Simulation summary

acetic acid adsorbed on amorphous SiO2 with 4.1 OH per nm², adsorbed without dissociation, 0.69/nm² by RPA+rSE@PBEsol//r2SCAN+rVV10 (remark: the same calculation in CCSD(T)-corrected RPA+rSE missed its lab check; one small patch, and a learned potential made the glass; the surface is metastable, as it has a lower form) → adsorption energy (negative if bound) -1.06 eV
NO adsorbed on the Mo(110) surface precovered with 10.7 × 10^14 O atoms/cm², slab cell with a surface area of 1.12 nm² by rev-vdW-DF2 (remark: this method missed its lab check on clean surfaces; the layer rearranges into a higher form than its reference, and a lower one may exist; the layer has a lower arrangement that the search missed) → adsorption energy E_ads (negative = bound) -3.15 eV, change in adsorbate binding energy from the clean surface (positive = weakened, negative = strengthened) 0.68 eV